{"formula": "unsupported 8-cation-layer Hf0.5Zr0.5O2 (010) slab cleaved from the centrosymmetric orthorhombic Pbcn phase", "case": "indexed on a 4.9 × 5.7 × 5.2 Å cell, Hf and Zr in alternate planes, bare", "xc": "LDA on r²SCAN+rVV10 geometries", "remark": "not checked against measurements", "surface energy (mean of both faces) [J/m2]": 1.5, "energy relative to the bulk monoclinic (P21/c) phase [meV per cation]": 501.8, "energy of the crystal that it was cut from relative to the bulk monoclinic (P21/c) phase [meV per cation]": 194.4, "magnitude of the difference between its faces' vacuum levels [eV]": 0.42}
{"formula": "interstitial H near the SiO2/Si0.5Ge0.5(001) interface, with Si0.5Ge0.5 strained to match Si", "case": "5.6 Å into the amorphous SiO2 from interface 1, bonded to 1 O at charge +1, bonded to 1 Si at charge -1, Fermi level at the VBM of Si0.5Ge0.5, against H2 molecules", "xc": "HISS", "remark": "one site in one model; not checked against measurements", "formation energy (charge +1) [eV]": 1.28, "formation energy (charge 0) [eV]": 2.44}
{"formula": "process SbHBr(g) + e⁻ → SbH(g) + Br⁺(g) + 2e⁻", "xc": "ωB97M-V//ωB97X-D3(BJ)", "remark": "not checked against measurements", "thermochemical threshold energy at 0 K [eV]": 14.28}
{"formula": "clean NiSi(010) slab (Miller indices referred to the Pnma cell with b shortest)", "case": "surface Si atom (bonded to 4 Ni and Si, and to Si of the adsorbate; 0.2 Å above the adsorbate-free surface's top heavy atom; one of 2 alike) beside reacted SiCl2 (split into ClSi (on Ni and Si) and Cl (on Si)), coverage 0.89 per nm²", "xc": "r²SCAN+rVV10", "remark": "the thin slab distorts; the surface is metastable, as it has a lower form; other products may be lower", "shortest bond length Si-Ni [Å]": 2.27, "longest bond length Si-Ni [Å]": 2.47, "bond length Si-Si [Å]": 2.55, "bond length Si-Si (to the adsorbate) [Å]": 2.39}
{"formula": "strained Si(001)-2x1:H (−1.5% in-plane, negative for compression)", "case": "reaction Si3H8(g) + H* → SiH3* + Si2H6(g) (exchange with a surface group; the molecule's Si atom gives one of its own H atoms to the leaving group, and takes the surface's) at a surface Si atom, 2.29 nm² cell", "xc": "r²SCAN+rVV10", "lower bound on the transition state's imaginary frequency [cm-1]": 46}
{"formula": "monoclinic β-Ga2O3 (C2/m) with 2.5% of the Ga atoms replaced by Ge (9.5×10²⁰ cm⁻³)", "case": "periodic array of neutral dopants, site beside 4 O, at the undoped r2SCAN lattice, site symmetry m", "xc": "DFT-r2SCAN", "remark": "not checked against measurements; another form is close in energy, and other methods may prefer it", "change from spin-orbit coupling in the Fermi level's depth in the band (undoped host with as many electrons in rigid bands) [eV]": 0.000}
{"formula": "amorphous InGaZnO4 with a low mass density of 5.24 g cm⁻³", "case": "In atom (bonded to 6 O; 3.54 Å from the defect) at an O vacancy (charge +2; the missing O was bonded to 1 In, 1 Ga and 1 Zn; nearest metals In at 2.2 Å, Zn at 2.2 Å, Ga at 2.8 Å, Zn at 3.1 Å and In at 3.5 Å)", "xc": "HSE06 on r²SCAN geometries", "remark": "such values missed their lab check, which had only other elements; a learned potential made the glass; includes a lasting rearrangement of the glass", "quadrupole coupling C_Q of ¹¹⁵In [MHz]": 160}
{"formula": "Au_4 on α-cristobalite SiO2(101) with 4.9 F/nm²", "case": "lowest heaped or upright form", "xc": "r²SCAN+rVV10", "shortest Au-Au distance within the cluster [Å]": 2.49, "shortest distance to a surface F atom [Å]": 2.40, "net Bader charge on the cluster [e]": 0.03, "net Hirshfeld spin moment on the cluster [μB]": 0.0, "adhesion energy against the free cluster frozen in this shape (positive if bound) [eV]": 0.97}
{"formula": "reaction Mo((CH3)3CN)2(NH)* → Mo((CH3)3CN)(NH)* + (CH3)3CN* on Mo/N-terminated β-Mo2N(001)", "xc": "optB88-vdW//rev-vdW-DF2", "remark": "the same calculation in rev-vdW-DF2 missed its lab check; the program warned about an electronic state", "activation barrier from the adsorbed reactant [eV]": 1.08}
{"formula": "elementary step *H2 + *Cl → *HCl + *H on the Ni-terminated (100) surface of δ-phase Ni2Si (b < a < c setting)", "xc": "harmonic transition-state theory on RPBE//rev-vdW-DF2", "remark": "only an estimate, as no saddle converged", "log10 of the forward rate constant in s⁻¹ (200 °C, per site at unit coverages)": 2.9, "log10 of the forward rate constant in s⁻¹ (300 °C, per site at unit coverages)": 4.6, "log10 of the forward rate constant in s⁻¹ (400 °C, per site at unit coverages)": 5.9, "log10 of the backward rate constant in s⁻¹ (300 °C, per site at unit coverages)": 11.8}
{"formula": "InAs", "sg": "F-43m", "case": "in tension along [110], other stresses relaxed", "xc": "DFT-r2SCAN", "transverse strain (perpendicular to the load and to [001], at 1% tensile strain) [%]": -0.1, "transverse strain (perpendicular to the load and to [001], at 2.5% tensile strain) [%]": 0.0, "transverse strain (perpendicular to the load and to [001], at 5% tensile strain) [%]": 0.0, "transverse strain (perpendicular to the load and to [001], at 7.5% tensile strain) [%]": 0.1, "transverse strain (perpendicular to the load and to [001], at 10% tensile strain) [%]": 0.2, "transverse strain (perpendicular to the load and to [001], at 12.5% tensile strain) [%]": 0.3}
{"formula": "a-In–Ga–Zn–O with cation ratio In:Ga:Zn = 1:1:2", "case": "O atom (neighbours Ga at 1.83 Å (which has 4 O), Zn at 1.89 Å (4 O), Zn at 1.95 Å (4 O)), defect-free, quenched sample 1", "xc": "DFT-r2SCAN", "remark": "not checked against measurements; a learned potential made the glass", "initial-state O 1s binding-energy shift (relative to its element's mean in the defect-free film) [eV]": -0.24}
{"formula": "4H-SiC", "sg": "P63mc", "case": "interstitial C, in its lowest form at each charge", "xc": "DD-r²SCAN", "remark": "the spin is unsure; not checked against measurements", "transition level above valence band (+1/0) [eV]": 1.55, "pressure coefficient of the transition level's height above the valence band (+1/0) [meV/GPa]": 9, "pressure coefficient of the transition level's depth below the conduction band (+1/0) [meV/GPa]": -6}
{"formula": "wurtzite AlN with Ga on 12.5% of the cation sites and La on 12.5% of the cation sites", "case": "stress-free, one quasi-random Al36Ga6La6N48 cell", "xc": "DFT-HSE06", "remark": "the same calculation in r2SCAN+rVV10 missed its lab check", "electromechanical coupling kt² [%]": 5.8}
{"formula": "amorphous Al2O3 film surface with an areal OH density of 7.2/nm²", "case": "reaction O-H* + MoCl5 → O-MoCl4* + HCl at a full inhibitor layer of CF3C2H4SH (bound by CF3C2H4SH + OH* → C3H4SF3* + H2O; 2.7 per nm²), less one molecule per cell,, 1.11 nm² cell", "xc": "HSE06-D3(BJ)//r²SCAN+rVV10", "remark": "not checked against measurements; one patch of a glass that a learned potential made; the slab has a lower form", "reaction energy (from the separated reactants to the adsorbed products) [eV]": -1.33, "reaction energy (from the separated reactants to the separated products) [eV]": -0.92}
{"formula": "gaseous Zr(NMe2)3(OCH2CF3)", "xc": "PBE0-D3(BJ)", "dipole moment [D]": 1.94, "HOMO energy [eV]": -6.11, "calculated HOMO-LUMO gap [eV]": 5.77, "zero-point energy [kJ/mol]": 763.4, "standard entropy at 298 K [J/(mol K)]": 666, "harmonic wavenumber of the strongest infrared band [cm-1]": 2969}
{"formula": "clean (111) surface of copper", "case": "Cl atom (bonded to Sb) of intact adsorbed SbCl3, coverage 1.14 per nm²", "xc": "RPBE ΔSCF on r²SCAN+rVV10 geometries", "remark": "its lab check passed, but had no case like this; at best metastable, as a reacted form is lower; a charge-transfer final state, so the main line may lie higher", "core-level Cl 2p3/2 binding energy (from the Fermi level, calibrated to one measured line) [eV]": 197.91}
{"formula": "gaseous Pt(HCOO)(CH3)2Cp", "xc": "ωB97X-D3(BJ)", "dipole moment [D]": 4.18}
{"formula": "AlN(10-10), with one NH2 on each top Al and one H on each top N", "case": "band of the scissor of NH2 bonded to Al (4 modes per cell) at the reacting site before the step N-H* + Hf(NMe2)4 → N-Hf(NMe2)3* + HNMe2, 0.9 nm² cell", "xc": "rev-vdW-DF2", "remark": "not checked against measurements", "infrared intensity (per cell, field normal to the surface) [km/mol]": 63}
{"formula": "rutile SnO2", "sg": "P42/mnm", "case": "N on O's site next to interstitial H, charge 0", "xc": "DFT-r2SCAN", "remark": "such values missed their lab check", "initial-state O 1s binding-energy shift from the perfect crystal (mean over 2 atoms 2.5 Å from the defect's centre) [eV]": -0.07, "initial-state O 1s binding-energy shift from the perfect crystal (mean over 2 atoms 2.7 Å from the defect's centre, the lower in value of 2 sorts there) [eV]": -0.10, "initial-state O 1s binding-energy shift from the perfect crystal (one atom 2.7 Å from the defect's centre, the higher in value of 2 sorts there) [eV]": 0.12, "initial-state O 1s binding-energy shift from the perfect crystal (one atom 2.8 Å from the defect's centre) [eV]": -0.13, "initial-state O 1s binding-energy shift from the perfect crystal (mean over 2 atoms 3.3 Å from the defect's centre) [eV]": -0.01, "initial-state O 1s binding-energy shift from the perfect crystal (mean over 2 atoms 3.5 Å from the defect's centre) [eV]": 0.00}
{"formula": "isolated neutral Cd–Cs diatomic system", "case": "lowest electronic state found, relative to the separate atoms", "xc": "scalar-relativistic Hartree-Fock", "remark": "not checked against measurements", "interaction energy (3.75 Å apart) [eV]": 0.225}
{"formula": "isolated neutral Sc–I diatomic system", "case": "lowest electronic state found, relative to the separate atoms", "xc": "scalar-relativistic CCSD(T)", "remark": "not checked against measurements", "interaction energy (1.3 Å apart) [eV]": 59.31, "interaction energy (1.4 Å apart) [eV]": 41.24, "interaction energy (1.5 Å apart) [eV]": 28.21, "interaction energy (1.6 Å apart) [eV]": 18.50, "interaction energy (1.8 Å apart) [eV]": 6.801, "interaction energy (2 Å apart) [eV]": 0.975}
{"formula": "clean C54-TiSi2(001)", "case": "C atom (bonded to H, 2 C and Co; one of 5 alike) of intact adsorbed CoCp(CO)2, coverage 0.64 per nm²", "xc": "PBEsol ΔSCF on r²SCAN+rVV10 geometries", "remark": "its lab check passed, but had no case like this; the thin slab distorts; the surface is metastable, as it has a lower form; at best metastable, as a reacted form is lower; a bond of the surface opens", "core-level C 1s binding energy (from the Fermi level, calibrated to one measured line) [eV]": 284.90}
{"formula": "B-Ta2O5", "sg": "C2/c", "case": "Ba on the Ta site", "xc": "DFT-r2SCAN", "remark": "the spin is unsure", "unpaired electrons (charge 0)": 1, "unpaired electrons (charge -1)": 0.0, "unpaired electrons (charge -3)": 0.0}